Computed values

According to HSE06+SOC, the In0.5Al0.0625Ga0.4375As/Al0.4375In0.5625P heterojunction on a (001) Al0.4375In0.5625P substrate has a hole barrier from In0.5Al0.0625Ga0.4375As into Al0.4375In0.5625P of 0.798 eV and a calculated bandgap of In₀.₅Al₀.₀₆₂₅Ga₀.₄₃₇₅As of 0.840 eV.
According to a dielectric-dependent hybrid+SOC, the β-AlGaO3/β-Ga0.5Al1.5O3 heterojunction on a (010) β-Ga0.5Al1.5O3 substrate (remark: this method failed a lab check: barrier for holes) has a hole barrier from β-AlGaO3 into β-Ga0.5Al1.5O3 of 0.143 eV.
At the a dielectric-dependent hybrid+SOC level, CaZr0.5Ge0.5O3/PbTiO3 on CaZr0.5Ge0.5O3(001) shows a hole barrier from CaZr₀.₅Ge₀.₅O₃ into PbTiO₃ of -1.86 eV, a calculated bandgap of CaZr₀.₅Ge₀.₅O₃ of 6.66 eV and a calculated bandgap of PbTiO₃ of 2.32 eV.
According to a dielectric-dependent hybrid+SOC, the β-Ga₁.₇₅Al₀.₂₅O₃/β-Ga₀.₅Al₁.₅O₃ heterojunction on a (010) β-Al₀.₅Ga₁.₅O₃ substrate (remark: this method failed a lab check: barrier for holes) has a hole barrier from β-Ga1.75Al0.25O3 into β-Ga0.5Al1.5O3 of 0.166 eV.
According to HSE06+SOC, In0.125Ga0.875N/In0.375Ga0.625N on In0.1875Al0.375Ga0.4375N(0001) (remark: this method failed a lab check: barrier for holes) has a hole barrier from In₀.₁₂₅Ga₀.₈₇₅N into In₀.₃₇₅Ga₀.₆₂₅N of -0.238 eV.
At the a dielectric-dependent hybrid+SOC level, the NaSbO3/LaSc0.5Al0.5O3 heterojunction on a (001) LaSc0.5Al0.5O3 substrate shows a hole barrier from NaSbO3 into LaSc0.5Al0.5O3 of -0.672 eV, a calculated bandgap of NaSbO₃ of 3.17 eV and a calculated bandgap of LaSc0.5Al0.5O3 of 6.40 eV.
At the HSE06+SOC level, ZnTe/InP on InAs0.3125P0.6875(110) shows a hole barrier from ZnTe into InP of 0.436 eV, a calculated bandgap of ZnTe of 2.01 eV and a calculated bandgap of InP of 1.23 eV.
At the HSE06+SOC level, In0.3125Ga0.6875As0.3125Sb0.6875/GaSb on GaSb(001) shows a hole barrier from In₀.₃₁₂₅Ga₀.₆₈₇₅As₀.₃₁₂₅Sb₀.₆₈₇₅ into GaSb of -0.100 eV and a calculated bandgap of GaSb of 0.589 eV.
At the a dielectric-dependent hybrid+SOC level, La0.5Bi0.5Al0.75Sc0.25O3/NaSbO3 on PbTiO3(001) shows a hole barrier from La₀.₅Bi₀.₅Al₀.₇₅Sc₀.₂₅O₃ into NaSbO₃ of 0.927 eV, a calculated bandgap of La₀.₅Bi₀.₅Al₀.₇₅Sc₀.₂₅O₃ of 4.29 eV and a calculated bandgap of NaSbO₃ of 3.07 eV.
According to HSE06+SOC, Ge0.875Sn0.125/Si0.3125Ge0.6875 on Ge(001) has a hole barrier from Ge₀.₈₇₅Sn₀.₁₂₅ into Si₀.₃₁₂₅Ge₀.₆₈₇₅ of 0.441 eV and a calculated bandgap of Si₀.₃₁₂₅Ge₀.₆₈₇₅ of 0.753 eV.
According to HSE06+SOC, the Ga₀.₃₇₅Al₀.₆₂₅N/Ga₀.₈₇₅In₀.₁₂₅N heterojunction on a (0001) GaN substrate (remark: this method failed a lab check: barrier for holes) has a hole barrier from Ga0.375Al0.625N into Ga0.875In0.125N of -0.500 eV.
At the a dielectric-dependent hybrid+SOC level, the β-Ga₁.₇₅Al₀.₂₅O₃/β-AlGaO₃ heterojunction on a (010) β-Al₀.₅Ga₁.₅O₃ substrate (remark: this method failed a lab check: barrier for holes) shows a hole barrier from β-Ga1.75Al0.25O3 into β-AlGaO3 of 0.0299 eV.
At the HSE06+SOC level, the Ga₀.₃₁₂₅Al₀.₆₈₇₅N/Ga₀.₀₆₂₅Al₀.₉₃₇₅N heterojunction on a (0001) GaN substrate (remark: this method failed a lab check: barrier for holes) shows a hole barrier from Ga0.3125Al0.6875N into Ga0.0625Al0.9375N of 0.0785 eV.
According to HSE06+SOC, the GaAs/ZnTe₀.₇₅S₀.₂₅ heterojunction on a (110) GaAs₀.₇₅Sb₀.₂₅ substrate has a hole barrier from GaAs into ZnTe0.75S0.25 of 0.180 eV, a calculated bandgap of GaAs of 0.927 eV and a calculated bandgap of ZnTe0.75S0.25 of 1.88 eV.
According to HSE06+SOC, ZnO/Mg0.0625Zn0.9375O on ZnO(0001) (remark: this method failed a lab check: barrier for holes) has a hole barrier from ZnO into Mg₀.₀₆₂₅Zn₀.₉₃₇₅O of 0.0384 eV.
At the a dielectric-dependent hybrid+SOC level, the NaSbO₃/AgTaO₃ heterojunction on a (001) NdGaO₃ substrate shows a hole barrier from NaSbO₃ into AgTaO₃ of -1.62 eV, a calculated bandgap of NaSbO₃ of 3.60 eV and a calculated bandgap of AgTaO₃ of 3.08 eV.
At the a dielectric-dependent hybrid+SOC level, the PbGe₀.₇₅Hf₀.₂₅O₃/NaSbO₃ heterojunction on a (001) SrTiO₃ substrate shows a hole barrier from PbGe0.75Hf0.25O3 into NaSbO3 of 1.50 eV, a calculated bandgap of PbGe0.75Hf0.25O3 of 3.11 eV and a calculated bandgap of NaSbO₃ of 3.31 eV.
At the HSE06+SOC level, the Ga₀.₁₂₅Al₀.₈₇₅N/AlN heterojunction on a (101̄0) AlN substrate (remark: this method failed a lab check: barrier for holes) shows a hole barrier from Ga0.125Al0.875N into AlN of 0.104 eV.
According to a dielectric-dependent hybrid+SOC, β-Al0.25In0.25Ga1.5O3/β-Al1.5In0.25Ga0.25O3 on β-Al0.5Ga1.5O3(010) (remark: this method failed a lab check: barrier for holes) has a hole barrier from β-Al₀.₂₅In₀.₂₅Ga₁.₅O₃ into β-Al₁.₅In₀.₂₅Ga₀.₂₅O₃ of 0.237 eV.
At the HSE06+SOC level, In0.1875Ga0.8125As0.0625Sb0.9375/In0.25Al0.5625Ga0.1875As0.25Sb0.75 on GaSb(001) shows a hole barrier from In₀.₁₈₇₅Ga₀.₈₁₂₅As₀.₀₆₂₅Sb₀.₉₃₇₅ into In₀.₂₅Al₀.₅₆₂₅Ga₀.₁₈₇₅As₀.₂₅Sb₀.₇₅ of 0.379 eV, a calculated bandgap of In₀.₁₈₇₅Ga₀.₈₁₂₅As₀.₀₆₂₅Sb₀.₉₃₇₅ of 0.380 eV and a calculated bandgap of In₀.₂₅Al₀.₅₆₂₅Ga₀.₁₈₇₅As₀.₂₅Sb₀.₇₅ of 1.08 eV.
At the HSE06+SOC level, the Ge/GaSb₀.₆₈₇₅P₀.₃₁₂₅ heterojunction on a (110) In₀.₂₅Ga₀.₇₅As substrate shows a hole barrier from Ge into GaSb0.6875P0.3125 of 0.0501 eV and a calculated bandgap of Ge of 0.340 eV.
At the HSE06+SOC level, the In₀.₁₂₅Al₀.₅₆₂₅Ga₀.₃₁₂₅N/Ga₀.₄₃₇₅Al₀.₅₆₂₅N heterojunction on a (0001) GaN substrate (remark: this method failed a lab check: barrier for holes) shows a hole barrier from In0.125Al0.5625Ga0.3125N into Ga0.4375Al0.5625N of 0.0296 eV.
According to HSE06+SOC, the Al₀.₈₁₂₅Ga₀.₁₈₇₅As₀.₈₁₂₅Sb₀.₁₈₇₅/MgS heterojunction on a (110) GaAs substrate has a hole barrier from Al₀.₈₁₂₅Ga₀.₁₈₇₅As₀.₈₁₂₅Sb₀.₁₈₇₅ into MgS of 2.75 eV, a calculated bandgap of Al₀.₈₁₂₅Ga₀.₁₈₇₅As₀.₈₁₂₅Sb₀.₁₈₇₅ of 1.48 eV and a calculated bandgap of MgS of 4.53 eV.
According to HSE06+SOC, the Ga₀.₃₁₂₅Al₀.₆₈₇₅N/GaN heterojunction on a (101̄0) GaN substrate (remark: this method failed a lab check: barrier for holes) has a hole barrier from Ga0.3125Al0.6875N into GaN of -0.360 eV.
At the a dielectric-dependent hybrid+SOC level, the NaSbO₃/BiGaO₃ heterojunction on a (001) SrTiO₃ substrate shows a hole barrier from NaSbO₃ into BiGaO₃ of -1.70 eV, a calculated bandgap of NaSbO₃ of 3.31 eV and a calculated bandgap of BiGaO₃ of 3.19 eV.
At the a dielectric-dependent hybrid+SOC level, the KTaO₃/AgTaO₃ heterojunction on a (001) KTaO₃ substrate shows a hole barrier from KTaO₃ into AgTaO₃ of -0.693 eV, a calculated bandgap of KTaO₃ of 3.77 eV and a calculated bandgap of AgTaO₃ of 3.23 eV.
At the HSE06+SOC level, the In₀.₂₅Al₀.₇₅As₀.₃₇₅P₀.₆₂₅/ZnTe₀.₅₆₂₅S₀.₄₃₇₅ heterojunction on a (110) GaAs substrate shows a hole barrier from In0.25Al0.75As0.375P0.625 into ZnTe0.5625S0.4375 of -0.218 eV, a calculated bandgap of In₀.₂₅Al₀.₇₅As₀.₃₇₅P₀.₆₂₅ of 2.01 eV and a calculated bandgap of ZnTe0.5625S0.4375 of 2.04 eV.
At the a dielectric-dependent hybrid+SOC level, the Pb₀.₅Sr₀.₅GeO₃/CaSnO₃ heterojunction on a (001) NdGaO₃ substrate shows a hole barrier from Pb0.5Sr0.5GeO3 into CaSnO3 of 1.40 eV, a calculated bandgap of Pb0.5Sr0.5GeO3 of 1.21 eV and a calculated bandgap of CaSnO₃ of 5.32 eV.
According to a dielectric-dependent hybrid+SOC, NaSbO3/BiGa0.25Sc0.75O3 on SrTiO3(001) has a hole barrier from NaSbO₃ into BiGa₀.₂₅Sc₀.₇₅O₃ of -1.67 eV, a calculated bandgap of NaSbO₃ of 3.31 eV and a calculated bandgap of BiGa₀.₂₅Sc₀.₇₅O₃ of 3.51 eV.
According to a dielectric-dependent hybrid+SOC, the PbTi₀.₇₅Zr₀.₂₅O₃/CaSnO₃ heterojunction on a (001) Ba₀.₅Pb₀.₅TiO₃ substrate has a hole barrier from PbTi0.75Zr0.25O3 into CaSnO3 of 1.77 eV, a calculated bandgap of PbTi0.75Zr0.25O3 of 2.49 eV and a calculated bandgap of CaSnO₃ of 4.94 eV.
At the HSE06+SOC level, the AlP₀.₁₂₅As₀.₈₇₅/ZnTe₀.₆₂₅S₀.₃₇₅ heterojunction on a (110) ZnSe₀.₉₃₇₅Te₀.₀₆₂₅ substrate shows a hole barrier from AlP0.125As0.875 into ZnTe0.625S0.375 of -0.268 eV, a calculated bandgap of AlP0.125As0.875 of 1.97 eV and a calculated bandgap of ZnTe0.625S0.375 of 1.92 eV.
According to HSE06+SOC, the In₀.₁₂₅Al₀.₃₁₂₅Ga₀.₅₆₂₅As/ZnSe heterojunction on a (110) Ge substrate has a hole barrier from In₀.₁₂₅Al₀.₃₁₂₅Ga₀.₅₆₂₅As into ZnSe of 0.893 eV, a calculated bandgap of In₀.₁₂₅Al₀.₃₁₂₅Ga₀.₅₆₂₅As of 1.58 eV and a calculated bandgap of ZnSe of 2.32 eV.